Calculated properties

[PET-MAD-S 1.6 (machine-learned potential)] iridium palladium germanide IrPdGe (P4/nmm): Voigt–Reuss–Hill shear modulus = 45.17 GPa, aggregate Young's modulus Y (VRH) = 124.4 GPa, C11 = 222.4 GPa, C12 = 107.3 GPa, C13 = 149.9 GPa, C33 = 311.1 GPa
[PET-OMAD-S (machine-learned potential)] TiTaNbAl9 intermetallic (Cm): Voigt–Reuss–Hill shear modulus = 86.95 GPa, aggregate Young's modulus Y (VRH) = 207.5 GPa, maximum zone-centre vibrational frequency of the computational cell = 343.9 1/cm, enthalpy of mixing ΔH_mix from the C2/m end members TiNb2Al9 and TiTa2Al9 = -0.248 meV atom⁻¹, Poisson's ratio νH in the Hill approximation = 0.193, longitudinal wave velocity of the polycrystalline aggregate = 6.759 km s⁻¹
[DFT-PBEsol] ordered Rb0.25Na0.75LiO (Pm): Voigt–Reuss–Hill shear modulus = 22.20 GPa, aggregate Young's modulus Y (VRH) = 54.19 GPa, maximum zone-centre vibrational frequency of the computational cell = 732.7 1/cm, Poisson's ratio νH in the Hill approximation = 0.220, longitudinal wave velocity of the polycrystalline aggregate = 4.721 km s⁻¹, transverse wave speed cT in a polycrystalline solid = 2.827 km s⁻¹
[DFT-PBE] galena (PbS) (Fm-3m): Voigt–Reuss–Hill shear modulus = 29.68 GPa, aggregate Young's modulus Y (VRH) = 74.91 GPa, C11 = 122.5 GPa, C12 = 17.50 GPa, C44 = 19.87 GPa, Poisson's ratio νH in the Hill approximation = 0.262; vs measured: shear modulus = 31.9 GPa (galena, 298 K, Voigt-Reuss-Hill average), Young's modulus = 70.2 GPa (300 K, ultrasonic pulse-echo), C11 = 124 GPa (galena, 298 K), C12 = 29.8 GPa (galena, single crystal, 298 K), C44 = 24.8 GPa (300 K), Poisson's ratio = 0.27 (cubic, polycrystal, 293 K)
[revPBE+D3(BJ)] Ca3CTe (Pm-3m) (remark: doubtful): Voigt–Reuss–Hill shear modulus = 45.75 GPa, aggregate Young's modulus Y (VRH) = 105.9 GPa, C11 = 123.3 GPa, C12 = 15.74 GPa, C44 = 41.06 GPa, Poisson's ratio νH in the Hill approximation = 0.158
[DFT-PBE] ordered In0.25Ga0.5Al0.25Sb0.25As0.75 (Cm): Voigt–Reuss–Hill shear modulus = 32.42 GPa, aggregate Young's modulus Y (VRH) = 80.72 GPa, maximum zone-centre vibrational frequency of the computational cell = 332.2 1/cm, enthalpy of mixing ΔH_mix from the Cm end members InGa2AlSb4 and InGa2AlAs4 = 5.735 meV atom⁻¹, Poisson's ratio νH in the Hill approximation = 0.245, empirically estimated Vickers hardness = 4.895 GPa
[SevenNet-l3i5 (machine-learned potential)] TiMg2GeO6 (R3): Voigt–Reuss–Hill shear modulus = 79.65 GPa, aggregate Young's modulus Y (VRH) = 205.8 GPa, maximum zone-centre vibrational frequency of the computational cell = 676.2 1/cm, enthalpy of mixing ΔH_mix from the R-3 end members MgTiO3 and MgGeO3 = 27.37 meV atom⁻¹, Poisson's ratio νH in the Hill approximation = 0.292, longitudinal wave velocity of the polycrystalline aggregate = 7.976 km s⁻¹
[PBE+D3(BJ)] InBiSc2Te6 (Pm) (remark: doubtful): Voigt–Reuss–Hill shear modulus = 16.92 GPa, aggregate Young's modulus Y (VRH) = 43.77 GPa, Poisson's ratio νH in the Hill approximation = 0.293
[MACE-MPA-0 (machine-learned potential)] titanium aluminum gallium oxide TiAlGa2O6 (R3): Voigt–Reuss–Hill shear modulus = 76.76 GPa, aggregate Young's modulus Y (VRH) = 203.1 GPa, C11 = 327.0 GPa, C12 = 158.5 GPa, C13 = 124.0 GPa, C33 = 269.5 GPa
[PET-OMat-S (machine-learned potential)] chromium manganese gallium nitride CrMn2GaN (Pmm2): Voigt–Reuss–Hill shear modulus = 84.04 GPa, aggregate Young's modulus Y (VRH) = 212.6 GPa, Poisson's ratio νH in the Hill approximation = 0.265
[MACE-MPA-0 (machine-learned potential)] ordered Zr0.5Ti0.5Si (P21/m): Voigt–Reuss–Hill shear modulus = 93.90 GPa, aggregate Young's modulus Y (VRH) = 233.0 GPa, Poisson's ratio νH in the Hill approximation = 0.241, longitudinal wave velocity of the polycrystalline aggregate = 7.443 km s⁻¹, transverse wave speed cT in a polycrystalline solid = 4.349 km s⁻¹, θD from the mean sound velocity = 566.0 K
[PET-MAD-S 1.6 (machine-learned potential)] ordered Hf1.5Ti0.5MoN3 (P-62m): Voigt–Reuss–Hill shear modulus = 183.5 GPa, aggregate Young's modulus Y (VRH) = 444.1 GPa, maximum zone-centre vibrational frequency of the computational cell = 704.8 1/cm, enthalpy of mixing ΔH_mix from the P-6m2 end members HfTiN2 and HfMoN2 = -57.78 meV atom⁻¹, Poisson's ratio νH in the Hill approximation = 0.210, longitudinal wave velocity of the polycrystalline aggregate = 6.651 km s⁻¹
[PBE+D3(BJ)] niobium tungsten molybdenum sulfide NbW2MoS8 (P-6m2): Voigt–Reuss–Hill shear modulus = 42.98 GPa, aggregate Young's modulus Y (VRH) = 105.2 GPa, C11 = 228.1 GPa, C12 = 57.95 GPa, C13 = 10.22 GPa, C33 = 69.85 GPa
[GFN1-xTB (tight binding)] ordered GaAs0.25P0.75 (P-43m): Voigt–Reuss–Hill shear modulus = 34.61 GPa, aggregate Young's modulus Y (VRH) = 88.44 GPa, enthalpy of mixing ΔH_mix from the F-43m end members GaAs and GaP = -15.86 meV atom⁻¹, Poisson's ratio νH in the Hill approximation = 0.278, empirically estimated Vickers hardness = 5.226 GPa, longitudinal wave velocity of the polycrystalline aggregate = 5.260 km s⁻¹
[PET-MAD-S 1.6+D3(BJ) (machine-learned potential)] ordered BiSBr0.75Cl0.25 (Pm): Voigt–Reuss–Hill shear modulus = 12.29 GPa, aggregate Young's modulus Y (VRH) = 31.35 GPa, maximum zone-centre vibrational frequency of the computational cell = 298.1 1/cm, enthalpy of mixing ΔH_mix from the Pnma end members BiSBr and BiSCl = 1.063 meV atom⁻¹, Poisson's ratio νH in the Hill approximation = 0.276
[SevenNet-l3i5 (machine-learned potential)] ordered ScIn0.5Ga0.5O3 (R3): Voigt–Reuss–Hill shear modulus = 69.23 GPa, aggregate Young's modulus Y (VRH) = 182.6 GPa, maximum zone-centre vibrational frequency of the computational cell = 616.1 1/cm, enthalpy of mixing ΔH_mix from the R32 end members ScInO3 and ScGaO3 = -0.054 meV atom⁻¹, Poisson's ratio νH in the Hill approximation = 0.319, longitudinal wave velocity of the polycrystalline aggregate = 7.058 km s⁻¹